Calculated properties

* rutile GeO<sub>2</sub>, C dopant on an O site (CO), neutral: DFT (PBEsol) distance from C to Ge (the 3 nearest Ge) 1.95 Å, stretching force constant between C and Ge (the 3 nearest Ge) 14.0 eV/Å², distance from C to O (the nearest O) 2.54 Å, stretching force constant between C and O (the nearest O) 5.4 eV/Å²
* Ge-I, substitutional C (CGe), neutral: HSE06 hybrid DFT distance from C to Ge (the 4 nearest Ge) 2.12 Å, stretching force constant between C and Ge (the 4 nearest Ge) 4.8 eV/Å²